Calculated properties

r2SCAN+rVV10 predicts that the (11-20) surface of MgSiN2 [R-3m] (4.2 Å film) (remark: doubtful: it includes the strain energy of another functional's geometry) has a surface energy of 3.1 J/m².

hybrid DFT (HSE06) predicts that ZnCd3Se4 [I-42m] (remark: doubtful: it includes the strain energy of another functional's geometry) has an energy of mixing from ZnSe and CdSe in the P4/nmm structure of 19.74 meV/atom.

DFT (PBEsol) gives NiPt<sub>3</sub>As<sub>8</sub> (nickel platinum arsenide) [R-3, No. 148] a density of states within about 0.4 eV of the Fermi level of 0.138 states/eV per atom, a shear modulus (Hill average) of 85.29 GPa, a Young's modulus (Hill average) of 214.6 GPa, an energy of mixing from PtAs2 and NiAs2 in the Pa-3 structure of 12.04 meV/atom, a Poisson's ratio (Hill average) of 0.258 and a longitudinal speed of sound in a polycrystal of 5.125 km/s.

DFT (PBE) gives CuPt-type InGaP<sub>2</sub> (remark: doubtful: it includes the strain energy of another functional's geometry) a formation energy of -0.3 eV per atom.

DFT (LDA) gives a neutral Mo antisite on the W site (Mo<sub>W</sub>) in WMoN<sub>2</sub> (tungsten molybdenum nitride) [P3m1, No. 156] (36-site supercell, all Δμ = 0 relative to the elemental phases) a formation energy of -0.1 eV.

DFT (PBE) predicts that Ag<sub>3</sub>AuCd<sub>4</sub>Sb<sub>4</sub> (silver gold cadmium antimonide) [P-43m, No. 215] (remark: doubtful: the cell and its end members may not have kept one structure) has an energy of mixing from AuCdSb and AgCdSb in the F-43m structure of 1.516 meV/atom.

DFT (PBE) predicts that a neutral Ga vacancy (V<sub>Ga</sub>) in rock-salt GaN (32-atom host supercell) has a mean outward shift of the defect site's first shell of neighbours of 0.138 Å and a largest shift of a host atom of 0.138 Å.

DFT (PBEsol) gives SrCaPBr(110) [P4/mmm, No. 123] (12.3 Å thick) an ionization potential of 3.3 eV.

revPBE predicts that a (11-20)-oriented surface of RuPdSi<sub>4</sub> (ruthenium palladium silicide) [R-3m, No. 166] (8.1 Å thick) has a density of states within about 0.2 eV of the Fermi level of 0.433 states/eV per atom.

DFT (PBE) predicts that TiHfCN(11-20) [R3m, No. 160] (4.7 Å thick) has a work function of 3.5 eV.

DFT (PBEsol) gives a neutral Mg vacancy in antifluorite Mg2Ge [Fm-3m] (24-atom cell) a mean outward shift of the defect site's first shell of neighbours of 0.034 Å and a largest shift of a host atom of 0.127 Å.

DFT (LDA) gives substitutional Cr on the Fe site (Cr<sub>Fe</sub>) in FeNiSi<sub>4</sub> (iron nickel silicide) [R-3m, No. 166] (1 of 4 replaced) a density of states within about 0.4 eV of the Fermi level of 0.412 states/eV per atom.

SevenNet-0 (machine-learned potential) predicts that a (001)-oriented surface of Ta<sub>4</sub>N<sub>5</sub> (tantalum nitride) [I4/m, No. 87] (4.3 Å thick) has a surface energy of 1.4 J/m².

HSE06@PBE gives a 2D sheet of CdCl<sub>2</sub> (cadmium chloride) [R-3m, No. 166] (number of layers: 4) an ionization potential of 8.9 eV.

HSE06@PBE predicts that a neutral S vacancy (V<sub>S</sub>) (site 1 of 8) in CdHgZn<sub>6</sub>S<sub>8</sub> (cadmium mercury zinc sulfide) [P3m1, No. 156] (48-atom host supercell) has a computed widest gap near the Fermi level of 1.828 eV and a computed gap between filled and empty levels of 1.828 eV.

DFT (PBEsol) predicts that Se substituting for As in LiBeAs [P4/nmm] (1 in 8) (remark: doubtful) has a substitution energy of 0.4 eV.

HSE06@PBE predicts that ferroelectric LiTaO<sub>3</sub>(11-20) [R3c, No. 161] (10.3 Å thick) has an electron affinity of 2.7 eV.

DFT (r2SCAN) predicts that a neutral Te-on-Ga antisite in a sheet of GaTe (36-atom cell) (remark: doubtful) has a work function of 5.0 eV.

DFT (r2SCAN) predicts that the (100) surface of D023 ZrAl3 [I4/mmm] (6.0 Å film) has a work function of 4.4 eV. In the lab, ZrAl3 (phase not stated) shows a work function of 3.31 eV (1400 K, approximate).

HSE06@PBE gives a (001)-oriented slab of CaMoO<sub>4</sub> (calcium molybdenum oxide) (thickness ~8 Å, Se replacing the outermost O atoms) an electron affinity of 4.1 eV.

rVV10 predicts that WMo<sub>3</sub>Te<sub>8</sub> (tungsten molybdenum telluride) [P-6m2, No. 187] has a lattice constant a of 3.598 Å and a lattice constant c of 28.47 Å.

DFT (LDA) predicts that a (010)-oriented surface of Nb<sub>2</sub>S<sub>5</sub> (niobium sulfide) [Pmmn, No. 59] (15.1 Å thick) has a mean distance to the nearest neighbour of 2.250 Å, a distance between the film's outermost nuclei of 13.04 Å and a shortest distance between two atoms of 2.152 Å.

revTPSS gives CsSnICl2 [P4/mmm] a mean electron effective mass of 0.09 electron masses.

DFT (PBEsol) predicts that substitutional Sn on the Ti site (Sn<sub>Ti</sub>) in Hf<sub>3</sub>Ti<sub>2</sub>N<sub>5</sub> (hafnium titanium nitride) [R-3m, No. 166] (Sn doping level: 25%) has a mean distance from the doped site to its 6 nearest neighbours of 2.981 Å and a change in volume per atom of 9.559 %.